DFT results

Hg$_{2}$PCl in R3m, rhombohedral | r2SCAN (remark: doubtful: it includes the strain energy of another functional's geometry) | formation energy: -0.18 eV per atom
HfPtSi in F-43m, cubic | PBE | formation energy: -1.02 eV per atom
InGaSeTe in R3m, rhombohedral | LDA | formation energy: -0.36 eV per atom
SrAl$_{2}$TiO$_{6}$ in Imm2, orthorhombic | MACE-MPA-0 (machine-learned potential) | formation energy: -3.02 eV per atom
ZnCdSc$_{4}$O$_{8}$ in F-43m, cubic | r2SCAN | formation energy: -3.17 eV per atom
GdScO$_{3}$ in P3m1, trigonal | SevenNet-0 (machine-learned potential) | formation energy: -3.44 eV per atom
AgTe in F-43m, cubic | MACE-MPA-0 (machine-learned potential) | formation energy: 0.04 eV per atom
NbTa$_{5}$C$_{6}$ in P-3m1, trigonal | revTPSS (remark: doubtful: it includes the strain energy of another functional's geometry) | formation energy: -0.71 eV per atom
ordered InTe$_{0.5}$S$_{0.5}$ in Fdd2, orthorhombic | PET-MAD-S 1.6 (machine-learned potential) | formation energy: -0.54 eV per atom
Lu$_{3}$Eu$_{2}$Si$_{3}$ in P6$_{3}$/mcm, hexagonal | PBE+U | formation energy: -0.44 eV per atom
InBP$_{2}$ in P3m1, trigonal | r2SCAN (remark: doubtful: it includes the strain energy of another functional's geometry) | formation energy: 0.04 eV per atom
IrCo$_{2}$Al in P4/mmm, tetragonal | PBE (remark: doubtful: it includes the strain energy of another functional's geometry) | formation energy: -0.18 eV per atom